Calculated properties

r2SCAN+rVV10 run on Ti_4 cluster on 1L-MoTe2 (remark: this method missed its lab check; reactions weren't searched for, so a lower one may exist) finished: energy of the configuration with broken surface bonds relative to the lowest-energy intact one = -3.25 eV
r2SCAN+rVV10 run on a 4-atom Sn cluster on Si(100)-(2×1), with one H on each dimer atom (remark: this method missed its lab check; reactions weren't searched for, so a lower one may exist) finished: energy of the configuration with broken surface bonds relative to the lowest-energy intact one = -0.40 eV
r2SCAN+rVV10 run on Ta_3 cluster on 1L-MoSe2 (remark: this method missed its lab check; reactions weren't searched for, so a lower one may exist) finished: energy of the configuration with broken surface bonds relative to the lowest-energy intact one = -5.35 eV
r2SCAN+rVV10 run on a 5-atom Fe cluster on a free monolayer of MoS2, with one top S in 16 missing (remark: this method missed its lab check; reactions weren't searched for, so a lower one may exist) finished: energy of the configuration with broken surface bonds relative to the lowest-energy intact one = 0.03 eV
r2SCAN+rVV10 run on Ni_2/F-TiN(111) (full F layer on the next N sites) (remark: an idealized termination; this method missed its lab check; reactions weren't searched for, so a lower one may exist) finished: energy of the configuration with broken surface bonds relative to the lowest-energy intact one = -2.15 eV
r2SCAN+rVV10 run on 5-atom Re cluster on the hydroxylated α-Al2O3(0001) surface (bridging OH density 15.3 nm⁻²) (remark: this method missed its lab check; reactions weren't searched for, so a lower one may exist) finished: energy of the configuration with broken surface bonds relative to the lowest-energy intact one = -1.59 eV
GGA-PBEsol run on Nb_6 on bare β-Mo2N-type tetragonal W2N(001) (remark: the surface is metastable, as it has a lower form; the same calculation in r2SCAN+rVV10 missed its lab check; reactions weren't searched for, so a lower one may exist) finished: energy of the configuration with broken surface bonds relative to the lowest-energy intact one = -0.65 eV
r2SCAN+rVV10 run on 2-atom Re nanocluster on bare Si-Co-Si-terminated CoSi2(111) (remark: this method missed its lab check; reactions weren't searched for, so a lower one may exist) finished: energy of the configuration with broken surface bonds relative to the lowest-energy intact one = -3.00 eV
r2SCAN+rVV10 run on Pd_6/GaAs(110) (clean surface) (remark: this method missed its lab check; reactions weren't searched for, so a lower one may exist) finished: energy of the configuration with broken surface bonds relative to the lowest-energy intact one = -0.68 eV